Calculated properties

At the TASK level, CuCaP (space group P6_3/mmc) shows a computed excess of the least direct gap over the band gap in TASK of 1.16 eV.
At the TASK level, AlNa2KF6 (space group R3) shows a computed excess of the least direct gap over the band gap in TASK of 0.02 eV.
At the TASK level, GeSiSe4 (space group I-4) shows a computed excess of the least direct gap over the band gap in TASK of 0.28 eV.
At the TASK level, GaMgBaNaS4 (space group I-4) shows a computed excess of the least direct gap over the band gap in TASK of 0.32 eV.